DFT results

An In atom (bonded to 6 O; 2.70 Å from the defect) at an O vacancy holding two H (charge +2; as one H on metal and a hydroxyl; the missing O was bonded to 1 In and 2 Ga; nearest metals Ga at 1.8 Å, In at 2.1 Å, Ga at 2.2 Å, In at 3.3 Å and Ga at 3.6 Å) in a-InGaO (In:Ga = 1:2) was studied in LAK on r²SCAN geometries (remark: such values missed their lab check, which had only other elements; a learned potential made the glass; the structure isn't a minimum in HSE06), where its C_Q(¹¹⁵In) equals -157 MHz.